When Ti4 cluster on Rh(111) (lowest-energy structure found, unreacted with the surface) is calculated with r²SCAN+rVV10 (remark: this method missed its lab check; rests on an intact structure that is metastable against reacting with the surface; the slab's magnetism may be an artefact), the energy to split into adsorbed clusters of 2 and 2 atoms is -0.51 eV.